DFT results

Calculations on F diffusion along the Σ3 (112)[1-10] symmetric tilt grain boundary in fcc Ir with DFT-PBEsol (remark: the same calculation in r2SCAN missed its lab check) yield a F–V pair migration energy along [1-10] (Ir sites) of 1.74 eV, a F–V pair migration energy along [11-1] (Ir sites) of 2.20 eV, an energy barrier for interstitial fluorine migration parallel to [1-10] of 0.73 eV and an energy barrier for interstitial fluorine migration parallel to [11-1] of 2.73 eV.